First-principles data

Crystal; Space group; Case; Method; Remark; Result
rhombohedral VMo2N3; R32, rhombohedral; -; DFT-r2SCAN; -; "theoretical density 8.242 g/cm^3; average nearest-neighbor distance 2.124 Å; a-axis lattice constant 4.892 Å; cell parameter along the c axis 8.307 Å; average distance from the Mo site to its 6 nearest neighbors 2.144 Å"
orthorhombic HgMg3Te4; Amm2, orthorhombic; under uniaxial strain of -2% in the [001] direction; DFT-PBEsol; doubtful; "direction-averaged optical dielectric constant 7.362; orientationally averaged refractive index in the long-wavelength limit 2.713"
orthorhombic MgZn3Se3Te; Amm2, orthorhombic; (001) biaxial strain, ε = +3%; DFT (LDA); -; calculated energy band gap 0.9 eV
rhombohedral In3GaN4; R3m, rhombohedral; -; DFT-PBEsol; without LO-TO splitting; highest phonon wavenumber at q = 0 (without LO–TO splitting) 652 1/cm